Simulation summary

thermal atomic layer deposition of Ir on Ir(111) from IrH(CO)<sub>4</sub> and (CH<sub>3</sub>)<sub>3</sub>CNH<sub>2</sub>, with IrH(CO)<sub>4</sub> dosed first, doses: 10 Pa for 2 s then 100 Pa for 10 s, with 5 s purges | a mean-field microkinetic model on RPBE//rev-vdW-DF2 (worse than guessing on published processes) (remark: this model missed its lab check; the model has no sink for the precursor's carbon, so any that stays limits growth; unlimited, CVD-like growth from an endless supply of gas) | net areal density of Ir atoms added per cycle at 100 °C: 5.0 atoms/nm²